First-principles data

Calculations on Au6Sn7Si3P12 (R3) (temperature: 600, bands: hse06, carriers: holes, doping: 19) with phonons at Γ and the response to a field (r2SCAN+rVV10) yield a static permittivity, as AMSET was given it of 31.5 and a polar phonon's effective energy of 10 meV. Calculations on Sb2Te3 (P-3m1) (temperature: 600, bands: hse06, carriers: holes, doping: 19) with phonons at Γ and the response to a field (r2SCAN+rVV10) yield a static permittivity, as AMSET was given it of 97.1 and a polar phonon's effective energy of 18 meV.